[r2SCAN on HSE06 geometries] α-Al2O3, Al self-interstitial, charge -2, spin 1/2, about C3 symmetry, nucleus: Al with 3 O at 1.81 Å and 1 Al at 2.25 Å, 4.67 Å from the atom with the most spin (remark: the state is in doubt; the isotropic part lacks core polarization): isotropic ²⁷Al hyperfine coupling a = 13.8 MHz, axial ²⁷Al hyperfine coupling b (A∥ = a + 2b) = 1.17 MHz
[hybrid DFT (HSE06)] w-AlN, O interstitial, charge -1, spin 1/2, about Cs symmetry, nucleus: Al with 4 N at 1.77 to 1.91 Å, 1.77 Å from the atom with the most spin (remark: this charge is never the stable one; the isotropic part lacks core polarization): isotropic ²⁷Al hyperfine coupling a = -28.4 MHz, axial ²⁷Al hyperfine coupling b (A∥ = a + 2b) = 2.11 MHz